First-principles data

the reaction Mo(C6H6)2* + O* → Mo(C6H6)* + cyclo[CH(O)CHCHCHCHCH]* on Mo(110) precovered with 9.1 O per nm², 1.75 nm² cell
functional: harmonic transition-state theory on optB88-vdW//rev-vdW-DF2
remark: the same calculation in rev-vdW-DF2 missed its lab check on clean surfaces' barriers; the barrier may be far too high, as the path may not begin at the reactant's lowest pose; a lower path, on which other bonds change too, may exist; DFT didn't follow the whole path; may be too fast, as any rise to the separated fragments isn't counted
log10 of the forward rate constant in s⁻¹ (200 °C, per site at unit coverages): -3.5
log10 of the forward rate constant in s⁻¹ (300 °C, per site at unit coverages): -0.7
log10 of the forward rate constant in s⁻¹ (400 °C, per site at unit coverages): 1.2

reaction between adsorbed cyclo[C(C(CH3)2)CHCHC(CH3)(O)CHCH] and adsorbed O that yields adsorbed cyclo[C(C(CH2)(CH3))CHCHC(CH3)(O)CHCH] and OH on Ru(10-11)
functional: harmonic transition-state theory on rev-vdW-DF2
remark: this method missed its lab check on barriers
log10 of the forward rate constant in s⁻¹ (200 °C, per site at unit coverages): 0.2
log10 of the forward rate constant in s⁻¹ (300 °C, per site at unit coverages): 2.5
log10 of the forward rate constant in s⁻¹ (400 °C, per site at unit coverages): 4.1
log10 of the backward rate constant in s⁻¹ (300 °C, per site at unit coverages): 2.8

reaction (MeCp)* → cyclo[C(CH2)CHCHCHCH]* + H* on Rh(111)
functional: harmonic transition-state theory on optB88-vdW//rev-vdW-DF2
remark: the same calculation in rev-vdW-DF2 missed its lab check on barriers
log10 of the forward rate constant in s⁻¹ (200 °C): 9.3
log10 of the forward rate constant in s⁻¹ (300 °C): 10.0
log10 of the forward rate constant in s⁻¹ (400 °C): 10.5
log10 of the backward rate constant in s⁻¹ (300 °C, per site at unit coverages): 6.4

*SiCl3CH3 → *SiCl2CH3 + *Cl over Ir(111)
functional: harmonic transition-state theory on rev-vdW-DF2
remark: this method missed its lab check on barriers
log10 of the forward rate constant in s⁻¹ (200 °C): 7.1
log10 of the forward rate constant in s⁻¹ (300 °C): 8.0
log10 of the forward rate constant in s⁻¹ (400 °C): 8.6
log10 of the backward rate constant in s⁻¹ (300 °C, per site at unit coverages): -3.3
log10 of the reaction probability per collision from the gas (300 °C): -3.9